First-principles data

Q: What does r²SCAN+rVV10 give for C5H5CuIN3O (C2/c, monoclinic)?
A: The 46 component of the elastic stiffness tensor in Voigt notation is 1.9 GPa.

Q: What does r2SCAN give for cubic S2Ti?
A: The 11 component of the elastic stiffness tensor in Voigt notation is 86.7 GPa, the 12 component of the elastic stiffness tensor in Voigt notation is 37.5 GPa and the 44 component of the elastic stiffness tensor in Voigt notation is 42.8 GPa.

Task: estimate the r2SCAN result for CaCu2SrZn2 (P-3m1, trigonal).
Answer: 11 component of the elastic stiffness tensor in Voigt notation 83.9 GPa, 12 component of the elastic stiffness tensor in Voigt notation 50.1 GPa, 13 component of the elastic stiffness tensor in Voigt notation 35.2 GPa, 33 component of the elastic stiffness tensor in Voigt notation 50.1 GPa, 44 component of the elastic stiffness tensor in Voigt notation 18.8 GPa and 14 component of the elastic stiffness tensor in Voigt notation 0.4 GPa

Task: estimate the r2SCAN result for CuMgPd4 (C2/m, monoclinic).
Answer: 11 component of the elastic stiffness tensor in Voigt notation 185 GPa, 12 component of the elastic stiffness tensor in Voigt notation 141 GPa, 13 component of the elastic stiffness tensor in Voigt notation 126 GPa, 22 component of the elastic stiffness tensor in Voigt notation 210 GPa, 23 component of the elastic stiffness tensor in Voigt notation 93.2 GPa and 33 component of the elastic stiffness tensor in Voigt notation 231 GPa

Task: estimate the r2SCAN result for Rb (I4/mmm, tetragonal).
Answer: 11 component of the elastic stiffness tensor in Voigt notation 3.0 GPa, 12 component of the elastic stiffness tensor in Voigt notation 2.5 GPa, 13 component of the elastic stiffness tensor in Voigt notation 2.4 GPa, 33 component of the elastic stiffness tensor in Voigt notation 3.2 GPa, 44 component of the elastic stiffness tensor in Voigt notation 1.8 GPa and 66 component of the elastic stiffness tensor in Voigt notation 1.9 GPa

Q: What does r2SCAN give for CuO4Y2 (Cmce, orthorhombic) (remark: elastically unstable)?
A: The 11 component of the elastic stiffness tensor in Voigt notation is 245 GPa, the 12 component of the elastic stiffness tensor in Voigt notation is 54.3 GPa, the 13 component of the elastic stiffness tensor in Voigt notation is 55.3 GPa, the 22 component of the elastic stiffness tensor in Voigt notation is 354 GPa, the 23 component of the elastic stiffness tensor in Voigt notation is 78.0 GPa and the 33 component of the elastic stiffness tensor in Voigt notation is 358 GPa.

Task: estimate the r2SCAN result for Hf4MgZn (P4/mmm, tetragonal).
Answer: 11 component of the elastic stiffness tensor in Voigt notation 174 GPa, 12 component of the elastic stiffness tensor in Voigt notation 23.4 GPa, 13 component of the elastic stiffness tensor in Voigt notation 82.3 GPa, 33 component of the elastic stiffness tensor in Voigt notation 89.9 GPa, 44 component of the elastic stiffness tensor in Voigt notation 90.4 GPa and 66 component of the elastic stiffness tensor in Voigt notation 45.1 GPa

Task: estimate the r2SCAN result for CaCl18Cs2Ta6 (R-3, rhombohedral).
Answer: 15 component of the elastic stiffness tensor in Voigt notation -4.1 GPa

Task: estimate the r²SCAN+rVV10 result for Bi2O4Zn (C2/m, monoclinic) (remark: elastically unstable).
Answer: 11 component of the elastic stiffness tensor in Voigt notation 98.5 GPa, 12 component of the elastic stiffness tensor in Voigt notation 18.6 GPa, 13 component of the elastic stiffness tensor in Voigt notation 39.8 GPa, 22 component of the elastic stiffness tensor in Voigt notation 164 GPa, 23 component of the elastic stiffness tensor in Voigt notation 30.9 GPa and 33 component of the elastic stiffness tensor in Voigt notation 61.1 GPa

Task: estimate the r²SCAN+rVV10 result for AgAs2In3Te2 (P-4m2, tetragonal).
Answer: 11 component of the elastic stiffness tensor in Voigt notation 83.3 GPa, 12 component of the elastic stiffness tensor in Voigt notation 27.4 GPa, 13 component of the elastic stiffness tensor in Voigt notation 43.1 GPa, 33 component of the elastic stiffness tensor in Voigt notation 69.9 GPa, 44 component of the elastic stiffness tensor in Voigt notation 23.0 GPa and 66 component of the elastic stiffness tensor in Voigt notation 12.2 GPa

Task: estimate the r2SCAN result for CuY5 (P4/mmm, tetragonal).
Answer: 11 component of the elastic stiffness tensor in Voigt notation 90.2 GPa, 12 component of the elastic stiffness tensor in Voigt notation 15.7 GPa, 13 component of the elastic stiffness tensor in Voigt notation 34.5 GPa, 33 component of the elastic stiffness tensor in Voigt notation 55.7 GPa, 44 component of the elastic stiffness tensor in Voigt notation 33.8 GPa and 66 component of the elastic stiffness tensor in Voigt notation 16.7 GPa

Task: estimate the r2SCAN result for Ga5Ti3 (Pmmm, orthorhombic).
Answer: 11 component of the elastic stiffness tensor in Voigt notation 212 GPa, 12 component of the elastic stiffness tensor in Voigt notation 78.1 GPa, 13 component of the elastic stiffness tensor in Voigt notation 77.6 GPa, 22 component of the elastic stiffness tensor in Voigt notation 205 GPa, 23 component of the elastic stiffness tensor in Voigt notation 68.0 GPa and 33 component of the elastic stiffness tensor in Voigt notation 196 GPa